When the reaction O-H* + HfCl4 → O-HfCl3* + HCl at a full inhibitor layer of butyl(dimethylamino)dimethylsilane (bound by SiMe2(nBu)(NMe2) + H* → SiC6H15* + C2H7N; 2.1 per nm²), less one molecule per cell, on amorphous SiO2 surface with an OH density of 4.1 nm⁻² (in-plane cell area 1.45 nm², pressure of the gas 10 Pa) is calculated with transition-state theory on ωB97M-V//r2SCAN+rVV10 (remark: not checked against measurements; one patch of a glass that a learned potential made; the slab has a lower form; with estimated vibrations), the Arrhenius activation energy of the reaction from the adsorbed state at 250 °C is 0.69 eV, the log10(k/s⁻¹) from the adsorbed state at 250 °C is 6.4, the common logarithm of the rate coefficient for the reverse process (per second) at 250 °C is 9.1 and the decadic logarithm of the reaction probability per incident molecule at 250 °C is -1.4.